DFT results

[r²SCAN] KTa3S6 (P-62m): optical transmission window width above the lowest-energy plasmon = 1.34 eV, bandwidth of hyperbolic dispersion = 0.75 eV, C* = 8, CIELAB lightness = 54, red–green coordinate a* = 2, colour coordinate b* = -8
[HSE] BaN3Cl (P21/m, no. 11): formation energy per atom = -0.92 eV per atom
[r2SCAN+rVV10] CaBeSiO4 (I-4): calculated direct band gap = 6.18 eV
[r2SCAN+rVV10] Na2CdSe2 (Ibam): formation energy per atom = -1.03 eV per atom
[HSE] double perovskite TiCa2SiO6: calculated electronic band gap = 4.10 eV
[r2SCAN, of the electrons alone, at long wavelengths] BaBiS2F (P21/m): birefringence δ = 0.818, refractive index (RI) = 2.654
[DD-r2SCANH] BeC4O4 (I-4, no. 82): DD-r²SCANH direct–fundamental gap difference Eg,dir − Eg = 0.00 eV
[r2SCAN+rVV10 with independent particles and HSE06's gap, where absorption reaches 1 per μm] BaCs2O2 (Pbcn, no. 60) (remark: 1.00 eV above the gap): optical absorption edge taken at α = 1 μm⁻¹ = 3.84 eV